DFT results

When BaPdAs2 (Cmcm) is calculated with MVS, the N(E) within ~0.2 eV of EF is 0.342 states/eV per atom.
We ran BEEF-vdW on Sc2Sb (P4/nmm) and found that its N(E) within ~0.2 eV of EF is 0.926 states/eV per atom.
We ran PBEsol on cubic Pd (Fm-3m) (+0.8% (110) biaxial strain) and found that its N(E) within ~0.2 eV of EF is 2.232 states/eV per atom, its ⟨vF⟩ is 2.960 10⁵ m/s, its polarization-averaged intraband plasma energy is 7.426 eV, its bulk resistivity × MFP, directional mean is 4.088 10⁻¹⁶ Ω m², its E_strain is 1.579 meV atom⁻¹ and its average in-plane stress (tensile positive) is 2.185 GPa. In the lab, unstrained Pd (Fm-3m) shows a plasma energy of 5.67 eV (from infrared Drude fit, optical).
When monoclinic Co2NiIn3 (C2/m) is calculated with LDA, the N(E) within ~0.2 eV of EF is 0.671 states/eV per atom.
When tetragonal In4NP2Sb (P-4m2) is calculated with PBEsol, the N(E) within ~0.2 eV of EF is 0.124 states/eV per atom, the isotropic shear modulus μ (Hill approximation) is 25.56 GPa, the Hill-averaged Young's modulus is 68.20 GPa, the C11 is 108.5 GPa, the C12 is 47.63 GPa and the C13 is 56.67 GPa.
We ran AM05 on orthorhombic V3B4 (Immm) and found that its N(E) within ~0.2 eV of EF is 0.408 states/eV per atom.
When tetragonal IrIn6 (P4/mmm) (-1% (001) biaxial strain) is calculated with r2SCAN+D3(BJ), the N(E) within ~0.2 eV of EF is 0.459 states/eV per atom, the E_strain is 1.118 meV atom⁻¹ and the average in-plane stress (tensile positive) is -0.815 GPa.
When InY4Zn2Al (R-3m) is calculated with PBEsol, the N(E) within ~0.2 eV of EF is 0.663 states/eV per atom, the isotropic shear modulus μ (Hill approximation) is 39.42 GPa, the Hill-averaged Young's modulus is 98.95 GPa, the C11 is 133.7 GPa, the C12 is 40.25 GPa and the C13 is 28.65 GPa.